Computed values

formula & system & method & remark & harmonic vibrational frequency [cm⁻¹] \\
\hline
(101)-oriented alpha-cristobalite SiO$_{2}$ with 4.9 Q3 Si-OH surface sites per nm² & band of the antisymmetric C-H stretch of CH3 bonded to two Al (the higher in wavenumber of 2 such; one mode per cell) at the reacting site after the step O-SiMe3* + Al2Me6 → O-Al2Me5* + SiMe4 (earlier: SiMe3(NMe2) binds at O-H and loses NMe2 as HNMe2), 1.6 nm² cell & rev-vdW-DF2 & such values missed their lab check in r2SCAN+rVV10; the product may have lower forms & 3052 \\